Computed values

When the reaction O-InMe(dmp)* + NH3 → O-In(NH2)(dmp)* + CH4 (co-reactant's ligand exchange; following O-H* + InMe2(dmp) → O-InMe(dmp)* + CH4; the grafted In is bonded to one O of the surface; dmp = 3-dimethylaminopropyl) on α-cristobalite SiO2(101) with 4.9 single silanols per nm² (1.63 nm² cell) is calculated with RPBE//r2SCAN+rVV10 (remark: r2SCAN+rVV10 missed its lab check on barriers; a higher saddle may lie on the way), the activation energy from the adsorbed state is 1.32 eV and the ΔE‡ relative to separated reactants is 1.00 eV.